{"formula": "Ag₄FeIr₃(SO₄)₈", "sg": "C2/m, No. 12", "xc": "r2SCAN", "theoretical density [g/cm3]": 5.03, "E_compound − E_competing phases [meV atom⁻¹]": 2, "E_coh [eV atom⁻¹]": 4.31}
{"formula": "PaMnGe", "sg": "Pnma, No. 62", "xc": "r2SCAN", "theoretical density [g/cm3]": 10.46, "E_coh [eV atom⁻¹]": 4.92, "total DOS at the Fermi energy [per eV per atom]": 0.675}